Calculations on a free-standing (010) film of 6 cation layers cut from polar orthorhombic (Pca21) HfO2 (polar axis c, with 1 × (3 O replaced by 2 N) on each face per 26 Å² cell) with r²SCAN+rVV10 (remark: not checked against measurements) yield a mean Bader charge of the cations in cation layer 1, counted inward from the surface and averaged over the two faces of 2.45 e, a mean Bader charge of the cations in cation layer 2, counted inward from the surface and averaged over the two faces of 2.56 e and a mean Bader charge of the cations in cation layer 3, counted inward from the surface and averaged over the two faces of 2.66 e.
Calculations on a free-standing (110) slab of polar orthorhombic (Pca21) ZrO2 with 8 cation layers (polar axis ∥ c, biaxial strain ε = -1.5%, uncapped) with r²SCAN+rVV10 (remark: not checked against measurements) yield a mean Bader charge of the cations in cation layer 1, counted inward from the surface and averaged over the two faces of 2.59 e, a mean Bader charge of the cations in cation layer 2, counted inward from the surface and averaged over the two faces of 2.66 e, a mean Bader charge of the cations in cation layer 3, counted inward from the surface and averaged over the two faces of 2.68 e and a mean Bader charge of the cations in cation layer 4, counted inward from the surface and averaged over the two faces of 2.68 e.
Calculations on a free-standing (100) film of 6 cation layers cut from polar orthorhombic (Pca21) Hf0.5Zr0.5O2 (polar axis c, Hf and Zr in alternate planes, bare) with r²SCAN+rVV10 (remark: not checked against measurements) yield a mean cation q_Bader (cation layer 1 from the +P face) of 2.59 e, a mean cation q_Bader (cation layer 2 from the +P face) of 2.66 e, a mean cation q_Bader (cation layer 3 from the +P face) of 2.67 e, a mean cation q_Bader (cation layer 4 from the +P face) of 2.67 e, a mean cation q_Bader (cation layer 5 from the +P face) of 2.66 e and a mean cation q_Bader (cation layer 6 from the +P face) of 2.59 e.